Computed values

diamond (carbon), complex of a native C interstitial and a H interstitial defect, net spin 0 μB at charge +1 and 1 μB at charge 0; r²SCAN (remark: such values missed their lab check); spectral width of the emission at T = 0 K (e⁻ capture, initial q = +1): 0.24 eV; 0 K emission peak width (FWHM) for capture of a VBM hole by the 0 charge state: 0.23 eV
Si3N4 layer on the (001) surface of silicon, Si atom (bonded to 4 N at 1.72 Å; 2.3 Å from the defect's centre; 1.0 Å into the amorphous Si3N4 from the interface) at interstitial H (charge 0; spin moment 1 μB; 0.3 Å into the Si from the interface) in a stack; PBEsol ΔSCF on HSE06 geometries (remark: atoms' shifts narrowly missed their lab check; one small model of the interface; the mean of any spin-split line; the H stays a proton, with its electrons on the stack's own atoms; the frozen core made Si's shifts 12% too large in test molecules; includes this model's interface dipole); Si 2p CLS vs. the average BE inside defect-free Si: 1.82 eV
amorphous Ga2O3 (a-Ga2O3), O atom (bonded to 3 Ga; 3.93 Å from the defect) at an O vacancy (charge 0; the missing O was bonded to 3 Ga; nearest metals Ga at 1.4 Å, Ga at 1.6 Å, Ga at 2.3 Å, Ga at 3.1 Å and Ga at 3.6 Å); HSE06 on r2SCAN geometries (remark: such values missed their lab check; a learned potential made the glass); ¹⁷O quadrupolar coupling constant C_Q: 5.66 MHz
4H-silicon carbide, Cd on the Si site, 4H polytype, charge -1, spin 1/2, on the hexagonal site of Si, about C1 symmetry, nucleus: C with 3 Si at 1.81 to 1.84 Å and 1 Cd at 2.15 Å, 3.5 Å from the atom with the most spin; HSE; ¹³C Fermi contact term a: 14.8 MHz; dipolar ¹³C hyperfine coupling constant T (A∥ = a_iso + 2T): 15.5 MHz; site spin magnetisation (Voronoi-cell integration): 0.152 electrons; atomic s spin population ρs (PAW sphere): 0.005 electrons; p-orbital spin population in the atom's PAW sphere: 0.086 electrons
a single Zr adatom at a close-packed step of Mo(110); transition-state theory on PBEsol with r2SCAN+rVV10's prefactor (remark: the same calculation in r2SCAN+rVV10 missed its lab check on barriers); terrace hopping rate per path at 25 °C: 1.9e+07 s⁻¹; terrace hopping rate per path at 100 °C: 1.9e+08 s⁻¹; terrace hopping rate per path at 250 °C: 2.5e+09 s⁻¹; terrace hopping rate per path at 400 °C: 1.1e+10 s⁻¹
NiAl (space group Pm-3m), randomly placed Pd atoms on Ni sites, 25.0 per 100 lattice sites, or 50% of the Ni sites; r2SCAN on PBEsol geometries; estimated relative weight of Ni states in the Fermi-level PDOS: 54 %; estimated relative weight of Al states in the Fermi-level PDOS: 11 %; estimated relative weight of Pd states in the Fermi-level PDOS: 35 %
2H-molybdenum disulphide, complex of Se on the S site and a H interstitial defect, 2H polytype, at the measured lattice, charge 0, C1 symmetry, local vibrational mode: the 3rd highest of 3, a bend or wag of H across its bond to S; HSE; harmonic wavenumber: 575 cm-1
AlCTa2 (space group P63/mmc, #194), N_i migration, in the fastest direction, within the (001) plane, under 1 bar of N2, as if the solution stayed dilute and no compound formed; r2SCAN+rVV10 + harmonic transition-state theory on rescaled r2SCAN geometries and vibrations (remark: not checked against measurements; one saddle of the network is mostly a move of host atoms, with an assumed prefactor; beyond the dilute limit, so only a formal value); base-10 logarithm of the permeability in atoms per meter per second at 100 °C: 3.5; base-10 logarithm of the permeability in atoms per meter per second at 400 °C: 9.9; base-10 logarithm of the permeability in atoms per meter per second at 800 °C: 12.9